Q: What does r²SCAN on r²SCAN+rVV10 geometries give for a surface O atom (bonded to Hf, and to W of the adsorbate; 0.2 Å above the adsorbate-free surface's top heavy atom) beside reacted WCl6 (split into Cl5W (on Hf and O) and Cl (on Hf)) on hydroxylated monoclinic HfO2(-111), with 2.3 terminal OH and 2.3 bridging OH per nm² (coverage 0.76 per nm²) (remark: other products may be lower)?
A: The ground-state QTAIM charge of O is -0.98 e.